Q: What does GGA-PBEsol give for Hf4Al2CN (space group P-3m1)?
A: The lattice parameter a is 3.209 Å, the unit cell dimension c is 14.20 Å, the crystallographic density Dx is 10.41 g/cc, the ⟨dNN⟩ is 2.410 Å and the minimum distance between any two atoms is 2.229 Å.

Task: estimate the GGA-PBEsol result for the (001) B20 MnSi surface (thickness t = 6.7 Å).
Answer: net magnetization 0.85 Bohr magnetons per atom

Q: What does PBEsol+D3(BJ) give for a free-standing 2D crystal of GaSe (space group P-6m2) (1L nanosheet)?
A: The theoretical direct band gap is 2.024 eV.
In the lab, bulk GaSe (ε, P-6m2) shows a smallest direct gap of 2.03 eV (single crystal, optical absorption).

Q: What does SCAN give for a free-standing 2D crystal of B2O3 (space group R-3c) (number of layers: 2)?
A: The electron affinity (EA) is 1.82 eV.

Q: What does PBE+D3(BJ) give for a sheet of TiSSe (space group P3m1) (2 layers) (remark: doubtful)?
A: The workfunction is 5.52 eV.

Q: What does MACE-MPA-0 (machine-learned potential) give for AuAgIn (space group R3m)?
A: The lowest zone-center optical phonon frequency (negative if imaginary) is 59.88 cm^-1.

Q: What does PW91 give for the (11-20) surface of BaCaF4 (space group R-3m) (6.2 Å film)?
A: The ionization potential is 6.30 eV.

Q: What does PBE+D3(BJ) give for a free-standing 2D crystal of In3Se2S (space group Cm) (number of layers: 2)?
A: The energy of cleavage is 0.31 J/m2.